{"compound": "tetragonal K2AuH5", "space_group": "No. 107", "method": "hybrid DFT (HSE06)", "theoretical minimum direct energy gap [eV]": 2.645}
{"compound": "orthorhombic Ca3SnF2", "space_group": "No. 63", "method": "DFT-LDA", "volume [Å3/atom]": 22}
{"compound": "CdHg3STe3", "space_group": "R3m", "method": "Stillinger-Weber (force field)", "elastic stiffness constant C44 [GPa]": 16.17, "νH": 0.334, "aggregate compressional wave velocity VP [km s⁻¹]": 3.072, "aggregate shear-wave velocity VS [km s⁻¹]": 1.534, "θD from the mean sound velocity [K]": 162.5}
{"compound": "orthorhombic ZrHfTiO", "space_group": "No. 71", "method": "DFT-LDA", "remark": "doubtful: it includes the strain energy of another functional's geometry", "formation energy [eV atom⁻¹]": -1.6}
{"compound": "orthorhombic RhCu5", "space_group": "No. 65", "method": "r²SCAN+SOC", "volume [Å3/atom]": 12}
{"compound": "rhombohedral LuAgSSe", "space_group": "No. 166", "system": "+3% biaxial strain in the (11-20) plane", "method": "DFT (r2SCAN)", "cell parameter along the c axis [Å]": 34.35, "crystal density [g/cc]": 7.146, "mean nearest-neighbour (NN) spacing [Å]": 2.675, "smallest first-neighbour distance of selenium [Å]": 2.733, "longest Se bond length in the first coordination shell [Å]": 3.265, "strain perpendicular to the (11-20) plane [%]": -4.000}
{"compound": "rhombohedral Ti2CO", "space_group": "No. 160", "method": "revTPSS", "volume [Å3/atom]": 10}
{"compound": "rhombohedral In7As2P5", "space_group": "No. 160", "method": "PET-MAD-S 1.6 (machine-learned potential)", "elastic stiffness constant C44 [GPa]": 24.38, "νH": 0.305, "HV (empirical estimate) [GPa]": 4.199, "aggregate compressional wave velocity VP [km s⁻¹]": 4.470, "aggregate shear-wave velocity VS [km s⁻¹]": 2.366, "θD from the mean sound velocity [K]": 264.2}